Simulation summary

compound  space group  theory  mean distance from Ba to its 7 nearest neighbours [Å]
BaGaF5  C2/c  HSE06  2.624